Simulation summary

RPBE//rev-vdW-DF2 predicts that NH on the Al/Ru-terminated (110) surface of RuAl (remark: the same calculation in rev-vdW-DF2 missed its lab check) has a formation energy with NH3(g) and H2(g) as reference states of -0.01 eV.
transition-state theory on PBEsol gives a stepped V(110) surface with a single Ru adatom at a close-packed step (remark: the same calculation in r2SCAN+rVV10 missed its lab check on barriers) a k_edge per path for hopping along the step foot (T = 25 °C) of 3.2e+06 s⁻¹, a k_edge per path for hopping along the step foot (T = 100 °C) of 5e+07 s⁻¹, a k_edge per path for hopping along the step foot (T = 250 °C) of 1.1e+09 s⁻¹ and a k_edge per path for hopping along the step foot (T = 400 °C) of 6.2e+09 s⁻¹.